HSE06 on r2SCAN geometries run on amorphous InGaZnO₄, O atom (bonded to 2 In, 1 Ga and 1 Zn; 3.11 Å from the defect) at an O vacancy holding one H (charge +1; as H on metal; the missing O was bonded to 1 In and 3 Ga; nearest metals Ga at 2.0 Å, Ga at 2.3 Å, Ga at 2.4 Å, In at 2.5 Å and Ga at 3.7 Å) (remark: such values missed their lab check; a learned potential made the glass) finished: ¹⁷O C_Q = 2.93 MHz